Q: What does DFT-PBEsol give for Ru2Ni3Al3Si2 (ruthenium nickel aluminum silicide) in Amm2 ((001) in-plane biaxial strain of +2%)?
A: The density of states within about 0.2 eV of the Fermi energy is 0.332 states/eV per atom, the energy relative to the unstrained structure is 11.08 meV atom⁻¹ and the average in-plane normal stress (+ tensile, − compressive) is 7.131 GPa.

Q: What does DFT-r2SCAN give for Cu3AuSn6 intermetallic in R-3m (-3% uniaxial deformation along [0001])?
A: The density of states within about 0.2 eV of the Fermi energy is 0.374 states/eV per atom, the energy relative to the unstrained structure is 5.160 meV atom⁻¹ and the longitudinal stress in uniaxial tension (+) or compression (−) is -2.434 GPa.

Q: What does DFT-PBEsol give for UCo4In intermetallic in F-43m?
A: The density of states within about 0.2 eV of the Fermi energy is 1.313 states/eV per atom and the spin polarization P close to the Fermi level is -37.35 %.

Q: What does DFT-HSE06 give for Pd3Ag2 intermetallic in P4/mmm ((001) in-plane biaxial strain of +2%) (remark: doubtful)?
A: The density of states within about 0.2 eV of the Fermi energy is 0.492 states/eV per atom and the energy relative to the unstrained structure is 4.282 meV atom⁻¹.

Q: What does DFT-PBEsol give for A15 Nb3Sn in Pm-3n (+2.4% [001] uniaxial strain, lateral dimensions fixed)?
A: The density of states within about 0.2 eV of the Fermi energy is 1.300 states/eV per atom, the energy relative to the unstrained structure is 4.826 meV atom⁻¹ and the longitudinal stress in uniaxial tension (+) or compression (−) is 5.008 GPa.

Task: estimate the DFT-PBEsol result for RuIr intermetallic in P-3m1 (remark: doubtful: the average over energy may be far from the value at the Fermi level itself, and can even change the other way).
Answer: density of states within about 0.2 eV of the Fermi energy 0.867 states/eV per atom

Q: What does DFT (LDA) give for ordered LaNiSn0.5Si0.5As in P4mm ((001) in-plane biaxial strain of -1%)?
A: The density of states within about 0.2 eV of the Fermi energy is 0.596 states/eV per atom.

Task: estimate the DFT-PBEsol result for GdSn intermetallic in Pm-3m (cell parameters taken from LaSn) (remark: doubtful).
Answer: density of states within about 0.2 eV of the Fermi energy 1.843 states/eV per atom